{"formula": "HfTiSi4", "sg": "P21/m", "case": "neutral Si vacancy (site 2 of 4), 24-atom cell, from the pure elements", "xc": "r²SCAN", "remark": "doubtful: it includes the strain energy of another functional's geometry", "formation energy [eV]": 1.38}